Simulation summary

delta-AuSn [No. 194], dilute Ba impurity
functional: r2SCAN
remark: it replaces Sn; with a chemical potential of -0.26 eV for the replaced atom
heat of solution from its element: -1.07 eV

λ-WFe2, dilute S impurity
functional: r2SCAN
remark: it replaces Fe; with a chemical potential of 0.0 eV for the replaced atom
heat of solution from its element: 0.25 eV

ScB12 [Fm-3m], dilute O solute on B's site
functional: r2SCAN
remark: with a chemical potential of -0.02 eV for the replaced atom
heat of solution from its element: -0.20 eV

beta-Ta2N, dilute P impurity
functional: r2SCAN
remark: it replaces N; with a chemical potential of -3.08 eV for the replaced atom
heat of solution from its element: 0.24 eV

rutile RuO2, dilute Ag impurity
functional: r2SCAN
remark: it replaces Ru; with a chemical potential of -1.38 eV for the replaced atom
heat of solution from its element: 1.72 eV

half-Heusler NiZnSb, dilute Zr impurity
functional: r2SCAN
remark: it replaces Zn; with a chemical potential of -0.22 eV for the replaced atom
heat of solution from its element: -1.55 eV

Cu3Sn [P63/mmc], dilute Sc solute
functional: r2SCAN
remark: it replaces Sn; with a chemical potential of 0.0 eV for the replaced atom
heat of solution from its element: -0.57 eV

Cu3Au-type Ni3Pt, dilute W impurity
functional: r2SCAN
remark: it replaces Ni; with a chemical potential of -0.05 eV for the replaced atom
heat of solution from its element: -0.22 eV

Se1 Zr3 [No. 62], dilute Mn impurity
functional: r2SCAN
remark: it replaces Se; with a chemical potential of -3.17 eV for the replaced atom
heat of solution from its element: 0.49 eV

gamma-brass Cu9In4, dilute Fe impurity
functional: r2SCAN
remark: it replaces Cu; with a chemical potential of 0.0 eV for the replaced atom
heat of solution from its element: 0.75 eV

tetragonal Mo5Si3, dilute Ag impurity
functional: r2SCAN
remark: it replaces Mo; with a chemical potential of -0.31 eV for the replaced atom
heat of solution from its element: 1.92 eV

Mg1 Ni2 Sn1 [No. 225], dilute Au impurity
functional: r2SCAN
remark: it replaces Sn; with a chemical potential of -0.49 eV for the replaced atom
heat of solution from its element: -0.05 eV